Calculated properties

Crystal	Symmetry	System	Functional	Mean NN distance [Å]	Average As-site bond length (7 nearest neighbors) [Å]
sodium thorium arsenide Na2ThAs2	P-3m1, trigonal	using the Na2ThP2 cell parameters	HSE06	2.853	2.910